First-principles data

| crystal | symmetry | system | method | result |
|---|---|---|---|---|
| monoclinic Al$_3$SiP$_2$ON$_7$ | Pm, no. 6 | temperature: 300, grain: 20 | r²SCAN | highest principal lattice thermal conductivity (LTC) at 300 K from an r2SCAN phonon BTE calculation 134.01 W/(m·K); isotopically pure average lattice thermal conductivity at 300 K (r2SCAN, BTE) 79.46 W/(m·K); four-phonon contribution to the total scattering rate of heat-carrying phonons at 300 K (BTE, r2SCAN) 2.9 %; thermal-conductivity-weighted median phonon mean free path at 300 K from r2SCAN BTE calculations 134.8 nm; r2SCAN-BTE κ$_l$ ∥ a at 300 K 49.81 W/(m·K); b-axis lattice thermal conductivity at 300 K from the Boltzmann transport equation with r2SCAN 134.01 W/(m·K) |
| tetragonal ZnGe$_5$As$_2$ (001) | P$\bar{4}$m2, no. 115 | - | r²SCAN | surface energy γ 0.65 J m⁻² |
| Rb2Zn2P2Cl | I4/mmm | - | PBEsol | mean atomic volume 23.8 A^3/atom |
| V2W2FeB4 | C2/m | - | r²SCAN | shear elastic modulus 213 GPa; E-modulus 517 GPa |
| triclinic CrWO$_4$ (chromium tungsten oxide) | P$\bar{1}$, no. 2 | - | r²SCAN | thermal-conductivity-weighted median phonon mean free path at 300 K from r2SCAN BTE calculations 125.1 nm; four-phonon contribution to the total scattering rate of heat-carrying phonons at 300 K (BTE, r2SCAN) 1.9 % |
| hexagonal Sc$_3$B$_4$O (0001) | P$\bar{6}$m2, no. 187 | - | r²SCAN | E$_{vac}$ − E$_F$ 4.17 eV |
| MgAs2O6 | P-31m | temperature: 300 | r²SCAN | highest principal lattice thermal conductivity (LTC) at 300 K from an r2SCAN phonon BTE calculation 24.78 W/(m·K); isotopically pure average lattice thermal conductivity at 300 K (r2SCAN, BTE) 19.82 W/(m·K); four-phonon contribution to the total scattering rate of heat-carrying phonons at 300 K (BTE, r2SCAN) 3.9 %; thermal-conductivity-weighted median phonon mean free path at 300 K from r2SCAN BTE calculations 45.2 nm; r2SCAN-BTE κ$_l$ ∥ a at 300 K 24.78 W/(m·K); b-axis lattice thermal conductivity at 300 K from the Boltzmann transport equation with r2SCAN 24.78 W/(m·K) |
| orthorhombic Cu$_3$NiO$_6$ (copper nickel oxide) | Cmmm, no. 65 | (131) facet | r²SCAN | surface energy γ 1.13 J m⁻² |
| trigonal SnTi$_2$Al$_2$GeSiO$_{13}$ | P3, no. 143 | - | r2SCAN, for one domain at 0 K | magnitude of the longitudinal piezoelectric coefficient d$_{33}$ along c 0.8 pC/N |
| cristobalite-type BPO4 | I-4 | - | r²SCAN | Debye average elastic wave velocity (v$_m$) 5.34 km/s; maximum sound velocity over all directions 8.10 km/s; lowest elastic wave velocity along any direction 4.13 km/s; polycrystalline specific acoustic impedance ρv_L 20.6 MRayl; Cahill's glass limit of the phonon thermal conductivity at 300 K 1.50 W/(m·K) |
| OsIr2ZnGa2Ge2 | Pnn2 | - | r²SCAN | mean atomic volume 15.0 A^3/atom |
| monoclinic Bi$_2$FeGaO$_6$ (bismuth iron gallium oxide) | Pc, no. 7 | - | r2SCAN+U | density 8.59 g/cc |